Calculated properties

dissociation of adsorbed AlI2 into adsorbed AlI and I on Mo(321) by RPBE//rev-vdW-DF2 (remark: this method puts whole depositions too far uphill; a bond is so stretched that an adsorbate may be little more than its pieces) -> energy of reaction with all species adsorbed separately -1.49 eV
clean (0001) facet of Ru, reaction HfCp(NMe2)3 → Hf(C5H5)(NMe2)2* + NMe2* (HfCp(NMe2)3 = (cyclopentadienyl)tris(dimethylamido)hafnium) at a full inhibitor layer of aniline (bound by aniline → C6H6N* + ½ H2; 1.9 per nm²), surface cell area 1.57 nm² by rev-vdW-DF2//r2SCAN+rVV10 (remark: not checked against measurements) -> reaction energy with the products still adsorbed, referenced to the separated reactants -0.39 eV